First-principles data

## Au<sub>3</sub>AgSn<sub>2</sub> (space group Cmcm, orthorhombic)
DFT-PBEsol results
frequency of the lowest Γ-point optical mode (negative values denote imaginary frequencies): 34.25 1/cm

## Ba<sub>4</sub>GeTeIBr (space group P2/m, monoclinic)
DFT (r2SCAN) results
Debye temperature from elastic constants: 160.6 K

## Nb3Ni2 (space group I4/mmm)
DFT-PBEsol results
remark: without LO-TO splitting
highest phonon wavenumber at q = 0 (without LO–TO splitting): 236 1/cm

## MoCu<sub>3</sub>Se<sub>4</sub> (space group P-43m, cubic)
DFT (r2SCAN) results
unit-cell edge length a: 5.605 Å

## VTiSi<sub>4</sub> (110) (space group F222, orthorhombic), slab thickness = 8.1 Å
DFT-PBEsol results
vacuum work function: 4.19 eV

## scandium(III) telluride (010) (space group Immm, orthorhombic), slab thickness = 17.3 Å
BEEF-vdW results
remark: doubtful: it includes the strain energy of another functional's geometry
surface energy: 0.28 J m-2

## HfZrCoSi2 (space group I-4m2), (100) surface, 7.6 Å film
MS0 results
remark: doubtful
vacuum work function: 4.08 eV

## LaPd6Si4 (space group P-6m2)
hybrid DFT (HSE06) results
D(E) averaged from about 0.4 eV below to about 0.4 eV above E<sub>F</sub>: 0.359 states/eV per atom

## NaLiH6Si4O12 (space group Cc)
DFT (r2SCAN) results
volume per atom: 10.4 Å3/atom

## Mn<sub>2</sub>CoAl (space group F-43m, cubic), substitutional Ge impurity at the Mn site (next to 4 Co and 4 Mn), 1/16 substitution
DFT-PBEsol results
remark: doubtful
net spin magnetisation per cell: 13.03 μ_B
maximum site-projected spin moment: 2.392 μ_B

## Au<sub>3</sub>In, thin film exposing the (001) face, slab thickness of about 10 Å
DFT (r2SCAN) results
calculated energy band gap: 0.00 eV

## Ni<sub>4</sub>Co<sub>3</sub>In<sub>3</sub> (space group P2/m, monoclinic)
DFT (r2SCAN) results
density: 8.346 g/cc
mean nearest-neighbor separation: 2.457 Å
unit-cell edge length a: 5.039 Å
b lattice parameter: 4.125 Å
lattice constant c: 7.292 Å
conventional unit cell angle β: 97.12 °

## MgHg<sub>2</sub>Te<sub>3</sub> (010) (space group Imm2, orthorhombic), slab thickness = 13.8 Å
hybrid DFT (HSE06) results
calculated energy band gap: 1.55 eV

## cobalt ditelluride (space group C2/m, monoclinic)
MS-PBEl results
remark: doubtful: it includes the strain energy of another functional's geometry
enthalpy of formation: -0.27 eV/atom
lab value: CoTe2 (Pnnm): formation enthalpy = -19.5 kcal/mol (measured at 603-723 K, corrected to 298 K with estimated heat capacity change, emf cell)

## SrMg<sub>4</sub>AgZn<sub>2</sub> (space group R-3m, rhombohedral), substitutional Cd impurity at the Ag site, 1/4 substitution
r2SCAN+D3(BJ)-ATM results
substitution energy: 0.20 eV

## InAlSe<sub>3</sub> (space group R3m, rhombohedral), 2D form, 1L
HSE06+D3(BJ) results
remark: doubtful: it includes the strain energy of another functional's geometry
enthalpy of formation: -0.67 eV/atom